DFT results

crystal	system	functional	remark	Fermi velocity relative to that of the undoped band, corrected for supercell zone folding	Fermi-surface spectral weight of the unfolded band [%]	Si contribution to the band at the Fermi level [%]	projected weight of the undoped band on the atom to be replaced, at the Fermi surface [%]
F-43m phase of BAs with Si-for-B substitution at 6.25% of the B positions (doping level 2.3×10²¹ cm⁻³)	periodic dopants in charge state q = 0, undoped lattice parameters from r2SCAN, w/o SOC	LAK on r²SCAN geometries	not checked against measurements	0.99	97	6.8	2.7